Simulation summary

compound	space group	theory	electronic DOS in a window of about ±0.4 eV centered on the Fermi energy [states/eV per atom]
SrIrSi3	Fmm2	PBEsol	0.373